monoclinic thallium indium chloride TlInCl<sub>6</sub> in C2, under biaxial strain of -2.4% in the (001) plane / r2SCAN+D3(BJ) / E<sub>strained</sub> − E<sub>unstrained</sub>: 6.034 meV/atom / average in-plane stress (tensile positive): -1.360 GPa
triclinic BaCaPbSe<sub>4</sub>Sr in P1 / PBEsol (remark: doubtful: it relaxed to a cell whose proportions differ from the given one's by over 8%) / E<sub>form</sub>: -1.65 eV per atom
triclinic Ti-Ni-Al compound TiNiAl<sub>4</sub> in P-1 / MEAM (force field) / bulk modulus: 117 GPa
orthorhombic ordered CaGa<sub>3</sub>Si<sub>0.5</sub>Ge<sub>0.5</sub> in Amm2 / optB88-vdW / N(E) within ~0.2 eV of E<sub>F</sub>: 0.257 states/eV per atom